Computed values

Compound	Method	Zr-Cl distance in the transition state (breaking bond) [Å]	Magnitude of the transition state's imaginary frequency (rigid slab) [cm-1]	Net Bader charge on the adsorbate in the transition state [e]	Zero-point correction to the forward barrier [eV]
reaction ZrCpCl2* → ZrCpCl* + Cl* on Si-terminated ZrSi2(021) (axes c < a < b)	rev-vdW-DF2	3.54	103	-0.14	-0.02